Computed values

We ran DFT (r2SCAN) on PtNiGe₂ (010) (P2₁/m) (3.6 Å thick layer) (remark: doubtful) and found that its N(E) within ~0.2 eV of EF is 0.549 states/eV per atom.
We ran DFT (r2SCAN) on Ti₆SnSb₂ (10-10) (P-62m) (12.4 Å thick layer) and found that its N(E) within ~0.2 eV of EF is 1.079 states/eV per atom.
When BaIrPdIn₂ (100) (P4/nmm) (7.0 Å thick layer) is calculated with DFT (LDA), the N(E) within ~0.2 eV of EF is 0.658 states/eV per atom.
We ran hybrid DFT (HSE06) on LaIrPdGa₂ (100) (P4/nmm) (4.3 Å thick layer) (remark: doubtful) and found that its N(E) within ~0.2 eV of EF is 0.386 states/eV per atom.
When the (10-10) surface of ScZr2Zn6 (P6/mmm) (12.8 Å film) is calculated with DFT (r2SCAN), the N(E) within ~0.2 eV of EF is 0.914 states/eV per atom.
We ran DFT-PBEsol on a slab model of the (001) surface of NiCu (approximately 8 Å in thickness, {10-11}-oriented with respect to the parent hexagonal axes) and found that its N(E) within ~0.2 eV of EF is 1.225 states/eV per atom, its spin polarization near the Fermi level is -41.55 % and its largest on-site spin moment is 0.302 μB.
When TiAuAl (110) (I4mm) (10.4 Å thick layer) is calculated with r²SCAN+rVV10, the N(E) within ~0.2 eV of EF is 0.721 states/eV per atom.
When Ir₂Pt (100) (I4/mmm) (9.6 Å thick layer) is calculated with DFT-PBEsol, the N(E) within ~0.2 eV of EF is 1.404 states/eV per atom.
When EuAl₂Ge₂ (P-3m1) is calculated with HSE12, the N(E) within ~0.2 eV of EF is 0.075 states/eV per atom, the spin polarization near the Fermi level is 52.48 % and the largest on-site spin moment is 6.943 μB.
We ran OFR2 on SrCa₂Ga (110) (P4/mmm) (7.9 Å thick layer) and found that its N(E) within ~0.2 eV of EF is 0.964 states/eV per atom.
When the (110) surface of Hf4MoPd (P4/mmm) (4.7 Å film) is calculated with optB88-vdW (remark: doubtful), the N(E) within ~0.2 eV of EF is 1.113 states/eV per atom.
When the (110) surface of CaLaPdAu (F-43m) (10.2 Å film) is calculated with r²SCAN+SOC, the N(E) within ~0.2 eV of EF is 0.743 states/eV per atom.
When the (11-20) surface of Sn3P4 (R-3m) (4.1 Å film) is calculated with AM05 (remark: doubtful), the N(E) within ~0.2 eV of EF is 0.404 states/eV per atom.
We ran TM on YScAuAg (110) (P4mm) (4.9 Å thick layer) and found that its N(E) within ~0.2 eV of EF is 0.938 states/eV per atom.
When L12 Fe₃Ni (Pm-3m) is calculated with WC, the N(E) within ~0.2 eV of EF is 1.469 states/eV per atom, the mean Fermi speed is 2.430 10⁵ m/s, the spin polarization near the Fermi level is 18.19 % and the largest on-site spin moment is 1.880 μB.
When NiPS (110) (P2₁/c) (7.7 Å thick layer) is calculated with DFT-PBEsol, the N(E) within ~0.2 eV of EF is 0.406 states/eV per atom.